DFT results

crystal	case	theory	remark	⁶⁷Zn Fermi contact coupling constant [MHz]	⁶⁷Zn hyperfine tensor eigenvalue closest to zero [MHz]	⁶⁷Zn HFC tensor principal value of intermediate magnitude [MHz]	⁶⁷Zn hyperfine tensor eigenvalue of greatest magnitude [MHz]
amorphous Ga-Zn-O with Ga:Zn = 1:5	Zn atom (neighbours O at 1.94, 1.95 and 1.96 Å; nearest metal Zn at 2.51 Å; 2.25 Å from the defect) with the most spin in its sphere at an O vacancy holding one H (charge 0; as H on metal; the missing O was bonded to 5 Zn; nearest metals Zn at 2.0 Å, Zn at 2.2 Å, Zn at 2.2 Å, Zn at 2.4 Å and Zn at 2.5 Å)	LAK on r2SCAN geometries	not checked against measurements; a learned potential made the glass; it may ionize in a larger cell; the isotropic part lacks core polarization; this form is never the stable one in HSE06	334	321	324	357